formula, case, theory, remark, Si 2p3/2 XPS peak position on a binding-energy scale zeroed at the adsorbate-free surface's vacuum level and calibrated with one measured line [eV], XPS chemical shift of Si 2p3/2 from the substrate component [eV]
(2×1)-reconstructed Si(100) surface with each dimer atom capped by one F, "surface Si atom (bonded to F and 2 Si, and to N of the adsorbate; 1.4 Å below the adsorbate-free surface's top heavy atom) beside reacted pyridine (inserted into a surface Si-Si bond), areal coverage of 0.85 per square nanometer", HSE06 ΔSCF on r2SCAN+rVV10 geometries, other products may be lower, 107.31, 1.59